PtRhY₂ (Amm2, no. 38) | DFT (r2SCAN) | L*: 79 | a* (CIELAB colour): 0.00 | CIE b*: -1 | C*ab: 1
UFr₂S₄ (I4/mmm, no. 139) | r2SCAN+rVV10 | ΔE(VB1–VB2): 0.00 eV
SnPd₂Y₂ (C2/c, no. 15) | DFT (r2SCAN) | minimum Pd–Pd interatomic distance: 2.66 angstrom | NN Pd–Sn separation: 2.77 angstrom | NN Y–Pd separation: 2.90 angstrom
AlFeLiF₆ (P4₂nm, no. 102) | r2SCAN+U | ΔE_hull: 0.0 meV atom⁻¹ | D_calc: 3.58 g/cm³